Within r2SCAN+rVV10, In3 Np1 Te6 Y2 [C2/m, No. 12] is found to have a number of electrons in occupied 4d states per Y atom of 1.9, a number of electrons in occupied 5s states per In atom of 1.9, an occupied In 5s band centre relative to the VBM of -4.19 eV, a number of electrons in occupied 5p states per In atom of 1.1, a number of electrons in occupied 6d states per Np atom of 2.0 and a number of electrons in occupied 5f states per Np atom of 4.2. Co1 Ga1 Mg1 O4 [P4122, No. 91] was studied in r2SCAN+U, where its number of electrons in occupied 2p states per O atom equals 5.1 and its occupied O 2p band centre relative to the VBM equals -2.90 eV. Within r2SCAN+rVV10, Nb2 Ni1 Te6 [C2/m, No. 12] is found to have a number of electrons in occupied 3d states per Ni atom of 8.9, a band center ε_3d − E_F of occupied Ni states of -1.74 eV, a number of electrons in occupied 4d states per Nb atom of 4.3, a band center ε_4d − E_F of occupied Nb states of -2.54 eV, a number of electrons in occupied 5s states per Te atom of 1.8 and a band center ε_5s − E_F of occupied Te states of -11.38 eV. Within r2SCAN, Ru1 Ta11 [Immm, No. 71] is found to have a number of electrons in occupied 5d states per Ta atom of 4.0, a band center ε_5d − E_F of occupied Ta states of -1.87 eV, a number of electrons in occupied 4d states per Ru atom of 7.2 and a band center ε_4d − E_F of occupied Ru states of -2.78 eV.